DFT results

- Ba5OS4 (space group I4): r2SCAN+rVV10 field gradient Vzz (O) -0.44 ×10²¹ V/m², field gradient's asymmetry (O) 0.00, quadrupole coupling size (O) 0.270 MHz, highest NQR line (O) 0.081 MHz, field gradient Vzz (S) -1.15 ×10²¹ V/m², field gradient's asymmetry (S) 0.33
- NbFe4B2 (space group Cmmm): r2SCAN field gradient Vzz (Nb) 4.69 ×10²¹ V/m², field gradient's asymmetry (Nb) 0.71, quadrupole coupling size (Nb) 36.3 MHz, highest NQR line (Nb) 5.80 MHz, field gradient Vzz (B) -0.50 ×10²¹ V/m², field gradient's asymmetry (B) 0.01
- InNTi3 (space group Cmcm): r2SCAN field gradient Vzz (In) 17.4 ×10²¹ V/m², field gradient's asymmetry (In) 0.28, quadrupole coupling size (In) 325 MHz, highest NQR line (In) 53.8 MHz, field gradient Vzz (N) 0.94 ×10²¹ V/m², field gradient's asymmetry (N) 0.15
- LaPt2Zn3 (space group P6/mmm): r2SCAN field gradient Vzz (La) 26.3 ×10²¹ V/m², field gradient's asymmetry (La) 0.00, quadrupole coupling size (La) 131 MHz, highest NQR line (La) 28.1 MHz, field gradient Vzz (Zn) 8.16 ×10²¹ V/m², field gradient's asymmetry (Zn) 0.59
- PdPtSr5 (space group P2_1/m): r2SCAN field gradient Vzz (Pd) -3.27 ×10²¹ V/m², field gradient's asymmetry (Pd) 0.99, quadrupole coupling size (Pd) 52.1 MHz, highest NQR line (Pd) 13.8 MHz
- BaLa4Se6 (space group Cmcm): r2SCAN+rVV10 field gradient Vzz (Ba) 8.03 ×10²¹ V/m², field gradient's asymmetry (Ba) 0.37, quadrupole coupling size (Ba) 45.8 MHz, highest NQR line (Ba) 23.4 MHz
- W3(PO4)2(P2O7)3 (space group P-3c1): r2SCAN+rVV10 field gradient Vzz (W) 12.3 ×10²¹ V/m², field gradient's asymmetry (W) 0.26
- AgF4In (space group P2_1/c): r2SCAN field gradient Vzz (Ag) 10.9 ×10²¹ V/m², field gradient's asymmetry (Ag) 0.48, field gradient Vzz (In) -10.3 ×10²¹ V/m², field gradient's asymmetry (In) 0.30, quadrupole coupling size (In) 192 MHz, highest NQR line (In) 31.7 MHz